Calculated properties

Crystal & Case & Theory & Remark & Result \\
\hline
(benzene)(1,3-cyclohexadiene)ruthenium adsorbed on α-cristobalite SiO2(101) with 4.9 single silanols per nm² & coverage 0.61 per nm², intact & r2SCAN+rVV10 & - & net Bader charge on the adsorbate 0.07 e; vacuum level shift on adsorption -0.48 eV \\
AlCl3 adsorbed on bare Mo(110) & coverage 0.89 per nm², intact & r2SCAN+rVV10 & at best metastable, as a reacted form is lower in r2SCAN+rVV10 & net Bader charge on the adsorbate -0.36 e; work function change on adsorption 0.44 eV \\